{"formula": "Mn2NiGa", "sg": "Fm-3m", "xc": "r²SCAN", "bulk modulus B_0 [GPa]": 127}
{"formula": "Zn2FeScO5", "sg": "P63/mmc, No. 194", "xc": "r²SCAN+U", "maximum magnetic moment on an individual atom [μB]": 3.78, "spontaneous magnetization [T]": 0.00, "energy change from FM to the most stable non-FM ordering [meV per magnetic atom]": -226}